crystal & case & method & remark & net Mo gain per ALD cycle at a substrate temperature of 200 °C [atoms/nm²] & net Si gain per ALD cycle at a substrate temperature of 200 °C [atoms/nm²] & net Mo gain per ALD cycle at a substrate temperature of 300 °C [atoms/nm²] & net Si gain per ALD cycle at a substrate temperature of 300 °C [atoms/nm²] & net Mo gain per ALD cycle at a substrate temperature of 400 °C [atoms/nm²] & net Si gain per ALD cycle at a substrate temperature of 400 °C [atoms/nm²] \\
\hline
MoSi$_2$ deposited by thermal ALD (Mo(C$_6$H$_6$)$_2$ pulse, then SiH$_4$ pulse) on Mo/Si-terminated tetragonal MoSi$_2$(110) & doses: 10 Pa for 2 s then 100 Pa for 10 s, with 5 s purges & a mean-field microkinetic model on optB88-vdW//rev-vdW-DF2 (worse than guessing on published processes) & this model missed its lab check; the model has no sink for the precursor's carbon, so any that stays limits growth; no growth of MoSi2, with solid SiC favoured; that may be false, as this functional puts deposition too far uphill & 0.00 & 0.00 & 0.00 & 0.00 & 0.00 & 0.00 \\